First-principles data

Crystal & System & Functional & Remark & log10 of the surface mass-transport diffusivity δD (cm³/s) at 100 °C across [111̄], stoichiometric crystal & log10 of the surface mass-transport diffusivity δD (cm³/s) at 300 °C across [111̄], stoichiometric crystal & log10 of the surface mass-transport diffusivity δD (cm³/s) at 400 °C across [111̄], stoichiometric crystal \\
\hline
W atom adsorbed on Si-terminated WSi₂(112) (C11b phase) & most stable rearrangement of the surface atoms found with 1×1 periodicity & RPBE + transition-state theory with r2SCAN vibrations & the same calculation in r2SCAN missed its lab check on pure metals' adatoms; its lowest form is W on Si's site plus Si adatom; a lower path may exist; may depend on the cell's size; uses lower magnetic states in which it wasn't relaxed; this form of the face wouldn't be stable in equilibrium; may not be converged with the cell's size & -55.1 & -38.5 & -33.9 \\